DFT results

yttrium manganese nickel silicide (Y$_2$Mn$_3$NiSi$_4$) (P-4m2) by GGA-PBEsol => magnetic moment 0.31 μB/atom
rubidium chromium vanadium chloride (RbCrVCl$_6$) (P-31c) by WC => magnetic moment 0.67 μB/atom
C$_4$H$_{12}$Br$_4$CuN$_2$ (C2/c), at 6 GPa by HSE06+D3 => magnetic moment 0.04 μB/atom
potassium neodymium oxide (KNdO$_2$) (R-3m), +1.5% biaxial strain in the (10-10) plane by PBEsol+SOC => magnetic moment 0.74 μB/atom
FeCo2PtN (P4/mmm), +2% biaxial strain in the (001) plane by TPSS => magnetic moment 1.27 μB/atom
TaRuCoGa intermetallic (F-43m) by PBEsol+SOC => magnetic moment 0.24 μB/atom
Tl$_2$MnFCl$_3$ (Immm) by r²SCAN (remark: not the ground state) => magnetic moment 0.71 μB/atom
RuRh4Ni5 (P3m1), +1.5% biaxial strain in the (0001) plane by r²SCAN => magnetic moment 0.56 μB/atom